Computed values

At the r²SCAN level, monoclinic pentavanadium octasulfide (V5S8) in C2/m shows an elongation of the equilibrium crystal shape of 1.28, an equilibrium morphology flatness of 1.09, an area fraction of the dominant facet family in the Wulff shape of 65 %, a mean surface energy of the equilibrium morphology of 0.51 J m⁻² and a formation energy of a 5 nm nanoparticle of -1.120 eV/atom. At the r2SCAN+rVV10 level, CsHf8Sb4Te8 in P-6m2 shows a total magnetic moment per atom of 0.0 μB/atom.